* ordered Ga<sub>0.5</sub>Al<sub>0.5</sub>P (P3m1), (11-20) face, thickness t = 7.7 Å: PBE+D3(BJ) (remark: doubtful: it includes the strain energy of another functional's geometry) surface energy 1.02 J/m2
* Ba<sub>2</sub>CaMoO<sub>6</sub> (Fm-3m), (110) face, thickness t = 11.8 Å: PW91 (remark: doubtful: it includes the strain energy of another functional's geometry) surface energy 0.92 J/m2
* ThRhSi<sub>3</sub> (I4mm), (100) face, thickness t = 6.4 Å: r²SCAN surface energy 1.35 J/m2
* ZrVP (Pnma), (001) face, thickness t = 11.7 Å: GGA-PBEsol surface energy 2.53 J/m2
* Hf<sub>5</sub>ZrN<sub>6</sub> (C2/m), (100) face, thickness t = 9.7 Å: PET-OMAD-S (machine-learned potential) surface energy 2.82 J/m2
* L11 NiCu (R-3m), (11-20) face, thickness t = 5.0 Å: PET-OMat-S (machine-learned potential) surface energy 2.16 J/m2
* Ag2Cu2Al (R3m), (11-20) surface, 7.0 Å film: GGA-PBEsol surface energy 1.20 J/m2
* Si<sub>3</sub>CSn<sub>2</sub> (Imm2), (100) face, thickness t = 11.2 Å: r²SCAN (remark: doubtful: it includes the strain energy of another functional's geometry) surface energy 0.60 J/m2
* Ba2Sb (I4/mmm), (100) surface, 5.3 Å film: PET-OMAD-S (machine-learned potential) surface energy 0.19 J/m2
* RbC<sub>8</sub> (rubidium graphite) (P6/mmm), (10-10) face, thickness t = 12.8 Å: PET-OMat-S (machine-learned potential) surface energy 2.47 J/m2
* ordered MgTe<sub>0.25</sub>Se<sub>0.75</sub> (R3m), (11-20) face, thickness t = 8.7 Å: GGA-PBEsol (remark: doubtful: it includes the strain energy of another functional's geometry) surface energy 0.48 J/m2
* ordered CdSe<sub>0.8</sub>Te<sub>0.2</sub> (I-4m2), (100) face, thickness t = 8.9 Å: TPSS (remark: doubtful: it includes the strain energy of another functional's geometry) surface energy 0.23 J/m2
* CsCl-type iron rhodium, (110) face, thickness t = 10.6 Å: GGA-PBEsol (remark: doubtful: it includes the strain energy of another functional's geometry) surface energy 2.24 J/m2
* Ta<sub>2</sub>VW<sub>3</sub> (Cmmm), (010) face, thickness t = 6.8 Å: GGA-PBEsol surface energy 3.15 J/m2
* IrRh<sub>2</sub>Sn (I4/mmm), (100) face, thickness t = 7.9 Å: GGA-PBE (remark: doubtful: it includes the strain energy of another functional's geometry) surface energy 1.71 J/m2
* PbTi<sub>3</sub> (P6<sub>3</sub>/mmc), (0001) face, thickness t = 4.7 Å: rSCAN (remark: doubtful: it includes the strain energy of another functional's geometry) surface energy 1.38 J/m2